First-principles data

[DFT-PBEsol] trigonal GeSi₅C₂ (P3m1) (remark: without LO-TO splitting): ω_max(Γ) = 705 cm-1
[DFT-r2SCAN] Na2HgS2 (I4/mmm) (remark: without LO-TO splitting): ω_max(Γ) = 372 cm-1
[DFT-PBEsol] tetragonal LaTi₂Si₂N (I4/mmm) (remark: without LO-TO splitting): ω_max(Γ) = 977 cm-1
[rVV10] rhombohedral VN₂S₆ (R3), under biaxial strain of +2.25% in the (0001) plane (remark: without LO-TO splitting): ω_max(Γ) = 676 cm-1
[DFT-r2SCAN] Cu2In2Te3S (C2) (remark: without LO-TO splitting): ω_max(Γ) = 276 cm-1
[DFT-HSE06] CsAuPbTe2 (Cmme) (remark: without LO-TO splitting): ω_max(Γ) = 190 cm-1
[DFT-r2SCAN] tetragonal HfScAg₈ (P4/m) (remark: without LO-TO splitting): ω_max(Γ) = 214 cm-1
[DFT-HSE06] hexagonal Ti₂ZrC (P6₃/mmc) (remark: without LO-TO splitting): ω_max(Γ) = 633 cm-1
[DFT-PBEsol] orthorhombic MoCu₃ (Pmmn), using the MoNi₃ cell parameters (remark: without LO-TO splitting): ω_max(Γ) = 311 cm-1
[DFT-PBEsol] monoclinic RbPBr₆ (C2/m) (remark: without LO-TO splitting): ω_max(Γ) = 353 cm-1
[PET-MAD-S 1.6 (machine-learned potential)] Cd6S2Te3Se (Cm) (remark: without LO-TO splitting): ω_max(Γ) = 261 cm-1
[DFT (LDA)] tetragonal SbSeO (I4/mmm) (remark: without LO-TO splitting): ω_max(Γ) = 386 cm-1